Simulation summary

## potassium silver phosphide (K2AgP) (#63)
r²SCAN+SOC results
remark: The undoped crystal's own electrons and holes change the coefficient by 10 μV/K or more up to 10¹⁸ per cm³ at 900 K, and the second set's often at heavier doping and lower temperature too. Those values hang on the gap, and on giving electrons and holes the same relaxation time. r2SCAN usually makes a gap too narrow. HSE06 gives these bands a gap of 1.83 eV
Seebeck coefficient S_a of the undoped material at 900 K: -770 μV/K
S_b (undoped, 900 K): -473 μV/K
thermopower S (undoped, c direction, 900 K): -743 μV/K

## strontium bismuth gallium oxide (Sr2BiGaO6) (#87)
r²SCAN+SOC results
remark: The undoped crystal's own electrons and holes change the coefficient by 10 μV/K or more up to 10¹⁹ per cm³ at 900 K, and the second set's often at heavier doping and lower temperature too. Those values hang on the gap, and on giving electrons and holes the same relaxation time. r2SCAN usually makes a gap too narrow. HSE06 gives these bands a gap of 1.80 eV
S_undoped(600 K): -594 μV/K
S_undoped(900 K): -408 μV/K

## chalcopyrite silver gallium ditelluride
r²SCAN+SOC results
remark: The undoped crystal's own electrons and holes change the coefficient by 10 μV/K or more up to 10¹⁸ per cm³ at 900 K, and the second set's often at heavier doping and lower temperature too. Those values hang on the gap, and on giving electrons and holes the same relaxation time. r2SCAN usually makes a gap too narrow. HSE06 gives these bands a gap of 1.05 eV
Seebeck coefficient S_a of the undoped material at 600 K: -354 μV/K
Seebeck coefficient S_a of the undoped material at 900 K: -225 μV/K
thermopower S (undoped, c direction, 600 K): -330 μV/K
thermopower S (undoped, c direction, 900 K): -221 μV/K

## Ca3GeN3 (#148)
r²SCAN+SOC results
remark: The undoped crystal's own electrons and holes change the coefficient by 10 μV/K or more up to 10¹⁸ per cm³ at 600 K and up to 10¹⁹ at 900 K, and the second set's often at heavier doping and lower temperature too. Those values, of which some even have their sign reversed, hang on the gap, and on giving electrons and holes the same relaxation time. r2SCAN usually makes a gap too narrow. HSE06 gives these bands a gap of 1.26 eV
Seebeck coefficient S_a of the undoped material at 600 K: -469 μV/K
Seebeck coefficient S_a of the undoped material at 900 K: -329 μV/K
thermopower S (undoped, c direction, 600 K): 242 μV/K
thermopower S (undoped, c direction, 900 K): 109 μV/K

## ordered Cd0.25Zn0.75O (#156)
HSE06+SOC results
S_undoped(900 K): -793 μV/K

## low-temperature monoclinic barium bismuth oxide (#14)
HSE06+SOC results
undoped Seebeck coefficient along the best-conducting direction at 600 K: -182 μV/K
undoped Seebeck coefficient along the best-conducting direction at 900 K: -128 μV/K
Seebeck coeff. (intrinsic, 2nd most conductive direction, 600 K): -7 μV/K
Seebeck coeff. (intrinsic, 2nd most conductive direction, 900 K): -30 μV/K
undoped Seebeck coefficient along the third-best conducting direction at 600 K: -312 μV/K
undoped Seebeck coefficient along the third-best conducting direction at 900 K: -190 μV/K

## CrN2 (P-6m2)
r²SCAN+SOC results
remark: The undoped crystal's own electrons and holes change the coefficient by 10 μV/K or more up to 10¹⁸ per cm³ at 600 K and up to 10¹⁹ at 900 K, and the second set's often at heavier doping and lower temperature too. Those values hang on the gap, and on giving electrons and holes the same relaxation time. r2SCAN usually makes a gap too narrow. HSE06 gives these bands a gap of 0.47 eV
S_undoped(300 K): 283 μV/K
S_undoped(600 K): 170 μV/K
S_undoped(900 K): 137 μV/K

## PtP2S6 (#5)
r²SCAN+SOC results
remark: The undoped crystal's own electrons and holes change the coefficient by 10 μV/K or more up to 10¹⁸ per cm³ at 900 K, and the second set's often at heavier doping and lower temperature too. Those values hang on the gap, and on giving electrons and holes the same relaxation time. r2SCAN usually makes a gap too narrow. HSE06 gives these bands a gap of 1.85 eV
S_undoped(600 K): -256 μV/K
S_undoped(900 K): -212 μV/K

## Ba2ZrSe2S2 (#139)
HSE06+SOC results
S_undoped(600 K): -482 μV/K
S_undoped(900 K): -381 μV/K

## BeGeSb2 (#122)
r²SCAN+SOC results
remark: The undoped crystal's own electrons and holes change the coefficient by 10 μV/K or more up to 10¹⁹ per cm³ at 300 K, up to 10¹⁹ at 600 K and up to 10²⁰ at 900 K, and the second set's often at heavier doping and lower temperature too. Those values hang on the gap, and on giving electrons and holes the same relaxation time. r2SCAN usually makes a gap too narrow. HSE06 gives these bands a gap of 0.36 eV
Seebeck coefficient S_a of the undoped material at 300 K: -4 μV/K
Seebeck coefficient S_a of the undoped material at 600 K: 1 μV/K
Seebeck coefficient S_a of the undoped material at 900 K: 1 μV/K
thermopower S (undoped, c direction, 300 K): 95 μV/K
thermopower S (undoped, c direction, 600 K): 92 μV/K
thermopower S (undoped, c direction, 900 K): 86 μV/K

## BiGaO2S (P4mm)
r²SCAN+SOC results
Seebeck coefficient S_a of the undoped material at 900 K: -381 μV/K
thermopower S (undoped, c direction, 900 K): -824 μV/K

## tantalum trisulphide (#11)
HSE06+SOC results
undoped Seebeck coefficient along the third-best conducting direction at 300 K: -421 μV/K
undoped Seebeck coefficient along the third-best conducting direction at 600 K: -181 μV/K
undoped Seebeck coefficient along the third-best conducting direction at 900 K: -97 μV/K